{"formula": "tetragonal NH₄Cl", "sg": "P4/nmm", "xc": "PBE", "enthalpy of formation [eV atom⁻¹]": -0.6, "experimental value": "NH4Cl (sal ammoniac, Pm-3m): formation enthalpy = -75.15 kcal/mol"}
{"formula": "Sc2Co3Sb2", "sg": "R3m", "xc": "PBE", "enthalpy of formation [eV atom⁻¹]": -0.5}
{"formula": "cubic La₂CoAlO₆", "sg": "Fm3̄m", "xc": "r2SCAN+U", "enthalpy of formation [eV atom⁻¹]": -3.1}
{"formula": "monoclinic Ta₂Re₃Si₄", "sg": "P2₁/c", "xc": "r²SCAN", "enthalpy of formation [eV atom⁻¹]": -0.3}
{"formula": "vacancy-ordered double perovskite Rb₂TeBr₆", "sg": "Fm3̄m", "xc": "r2SCAN+rVV10", "enthalpy of formation [eV atom⁻¹]": -1.2}
{"formula": "tetragonal BaCu₃H₅", "sg": "I4/mcm", "xc": "r²SCAN", "enthalpy of formation [eV atom⁻¹]": -0.1}
{"formula": "monoclinic Ag(HF₂)F₂", "sg": "C2/m", "xc": "r²SCAN", "enthalpy of formation [eV atom⁻¹]": -1.3}
{"formula": "rhombohedral Cs₄CdP₂", "sg": "R3̄m", "xc": "r2SCAN+rVV10", "enthalpy of formation [eV atom⁻¹]": -0.5}